Formula & Symmetry & Case & Method & Remark & Result \\
\hline
ZnTiNb2O8 & P2 & neutral Ti-on-Nb antisite (4-fold site), 24-atom cell & PBEsol & - & net spin moment of the cell 1 μB \\
Ta$_4$ReWMn$_2$ & #25 & - & BEEF-vdW & - & volume 15.7 Å³ per atom \\
In$_4$NAs$_3$ & #115 & neutral In vacancy defect (VIn) (next to 2 N), 32-atom cell & PBEsol & doubtful: the moment doesn't fit the electron count, so bands are partly filled on this k-mesh & net spin moment of the cell 1.399 μB; largest spin moment on one atom 0.423 μB \\
KB2SbO6 & R-3 & P substituting for Sb, 1 in 4 & HISS & - & calculated widest gap near the Fermi level 6.870 eV; calculated gap between filled and empty levels 6.870 eV \\
Cs2RuCl2Br4 & I4/mmm & neutral Cl-on-Br antisite, 36-atom cell, from the pure elements & PBEsol & - & formation energy -0.26 eV \\
RbSeS$_2$ & #1 & - & PBEsol & - & bulk modulus 14 GPa \\
(11$\bar{2}$0) TiTa$_2$Mo$_6$ surface & #162 & 7.7 Å film & HSE06 & - & work function 4.07 eV \\
(11$\bar{2}$0) YAgAl$_4$Ge$_2$ surface & #166 & 8.4 Å film & HISS & doubtful: it includes the strain energy of another functional's geometry & surface energy 1.11 J/m² \\
Cu$_3$Ga$_3$S$_2$O$_4$ & #2 & - & SevenNet-0 (machine-learned potential) & - & formation energy -0.96 eV per atom \\
InGaSSe$_2$ & #160 & two-dimensional crystal, 3 layers & r2SCAN+D3(BJ) & doubtful & work function 3.56 eV \\
(10$\bar{1}$0) V$_2$W surface & #194 & 12.7 Å film & r2SCAN & - & surface energy 3.16 J/m² \\
Ba$_5$Zn$_4$Cd$_2$ & #38 & - & PBEsol & - & density of states within about 0.4 eV of the Fermi level 0.846 states/eV per atom; energy of mixing from Ba5Zn6 and Ba5Cd6 in the P-6m2 structure -5.688 meV/atom \\
Zr$_3$TiN$_4$ & #139 & - & HSE06 & - & density of states within about 0.4 eV of the Fermi level 0.313 states/eV per atom \\
TaSiP & - & film, in (100) orientation,, about 8 Å thick (on the ordered crystal's own axes), with V for the outermost Ta & LDA & - & net magnetic moment 0.00 μB per atom \\
Rb$_3$LaCl$_6$ & #148 & Se substituting for Cl (SeCl), 1 in 18 & HSE06 & doubtful & largest spin moment on one atom 0.755 μB \\
Ir4SnP11 & P1 & far pair & r2SCAN & - & shortest distance between the two Sn atoms 3.894 Å \\